hybrid DFT (HSE06) run on orthorhombic SiH2 (space group Cmcm) finished: net moment = 0.0 μB per atom
DFT (r2SCAN) run on orthorhombic Bi4O4Te3 (space group Amm2) finished: net moment = 0.0 μB per atom
DFT (r2SCAN) run on Cr3Si-type V3As finished: net moment = 0.0 μB per atom
r²SCAN+rVV10 run on BiScS2 (space group P21/m) finished: net moment = 0.0 μB per atom
DFT (r2SCAN) run on tetragonal AgLaCa2F8 (space group I4/mmm) finished: net moment = 0.0 μB per atom
r²SCANh run on tetragonal Ti3Zr4Pb8GeO24 (space group I4mm) finished: net moment = 0.0 μB per atom
r²SCAN+rVV10 run on monoclinic Ge2Sb2Se5 (space group P21/m) finished: net moment = 0.0 μB per atom
DFT (r2SCAN) run on cubic AlCo7 (space group Fm-3m) finished: net moment = 1.5 μB per atom